Computed values

ScNi2Ge3 (I4/mmm, #139)
functional: r²SCAN
permittivity at 633 nm (ε1): 2.1
permittivity at 633 nm (ε2): 20

Nb15Mo (Cmmm, #65)
functional: r²SCAN
permittivity at 633 nm (ε1): -2.6
permittivity at 633 nm (ε2): 21

Li2Ag4InGa (P4/mmm, #123)
functional: r²SCAN
permittivity at 633 nm (ε1): -14
permittivity at 633 nm (ε2): 2.6

Mg12Ga6Sn (R-3, #148)
functional: r²SCAN
permittivity at 633 nm (ε1): -35
permittivity at 633 nm (ε2): 26

NiCu6Au5 (Cmmm, #65)
functional: r²SCAN
permittivity at 633 nm (ε1): -12
permittivity at 633 nm (ε2): 12

Ca2PdAl12 (P4/nbm, #125)
functional: r²SCAN
permittivity at 633 nm (ε1): 1.5
permittivity at 633 nm (ε2): 27

PdPt2Cu (R-3m, #166)
functional: r²SCAN
permittivity at 633 nm (ε1): -17
permittivity at 633 nm (ε2): 20

Rh8Zn (I4/mmm, #139)
functional: r²SCAN
permittivity at 633 nm (ε1): -29
permittivity at 633 nm (ε2): 31

Y4Ir3 (R-3m, #166)
functional: r²SCAN
permittivity at 633 nm (ε1): -4.9
permittivity at 633 nm (ε2): 19

YRh2Ir3 (P6/mmm, #191)
functional: r²SCAN
permittivity at 633 nm (ε1): -11
permittivity at 633 nm (ε2): 22

BaPtZnSn2 (P4/nmm)
functional: r²SCAN
permittivity at 633 nm (ε1): -3.1
permittivity at 633 nm (ε2): 16

RhSb (P63/mmc, #194)
functional: r²SCAN
permittivity at 633 nm (ε1): -4.8
permittivity at 633 nm (ε2): 13